Computed values

We ran DFT-PBE on Ag9InBi2 (P-6m2) and found that its formation enthalpy is 0.12 eV per atom.
When Cs2LiSbBr6 (P4/mmm) is calculated with PET-OMat-S (machine-learned potential), the formation enthalpy is -1.40 eV per atom.
When BiSbSeTe2 (C2/m) (C2/m order with 56% unlike pairs) is calculated with PBE+D3, the formation enthalpy is -0.27 eV per atom.
When Al4SbAs3 (P-43m) is calculated with DFT-PBE, the formation enthalpy is -0.39 eV per atom.